Simulation summary

| crystal | symmetry | functional | result |
|---|---|---|---|
| Sr2MnVO6 | I4/mmm | DFT (r2SCAN) | formation energy from the elements -2.81 eV per atom |
| triclinic Tl<sub>2</sub>Ba<sub>3</sub>Fe<sub>3</sub>O<sub>12</sub> | P1 | r²SCAN+U | volume 13.8 Å^3/atom |
| monoclinic KMo<sub>2</sub>F<sub>7</sub> | P2/m | DFT (PBE) | largest atomic magnetic moment 0.81 μ_B; saturation magnetic polarisation J<sub>s</sub> 0.00 T; min(E<sub>non</sub>-FM) − E<sub>FM</sub> -102 meV per magnetic atom |
| trigonal AgSbP<sub>2</sub>Se<sub>6</sub> | P-31c | hybrid DFT (HSE06) | calculated direct gap E<sub>g</sub>^dir 1.74 eV |
| cubic ScNbF<sub>6</sub> | Fm-3m | hybrid DFT (HSE06) | calculated direct gap E<sub>g</sub>^dir 1.92 eV |
| Ti4MnBeSi2 | I4/mcm | DFT (r2SCAN) | calculated VBM–CBM gap 0.00 eV |
| Rh4PbBiSb2 | Pm | DFT (r2SCAN) | magnetic moment per atom 0.00 μB/atom |
| Zr2ReCo3 | P63/mmc | DFT (r2SCAN) | magnetic moment per atom 0.00 μB/atom |